DFT-PBE gives H4AsF (P63mc) a mean electron mass of 0.59 m_e.
revPBE predicts that ordered PdGe₀.₅Si₀.₅ (Pmn2₁) has a density of states within about 0.2 eV of the Fermi level of 0.245 states/eV per atom.